DFT results

## hydroxylated α-Al<sub>2</sub>O<sub>3</sub>(1-102) surface with 4.1 terminal and 4.1 bridging OH groups per nm², surface Al atom (bonded to 6 O; 1.7 Å below the adsorbate-free surface's top heavy atom) beside reacted HBr (split into Br (on Al) and H (on O)), adsorbate coverage of 0.82 per nm²
r2SCAN+rVV10 results
remark: other products may be lower
shortest bond length Al-O: 1.79 Å
longest bond length Al-O: 1.99 Å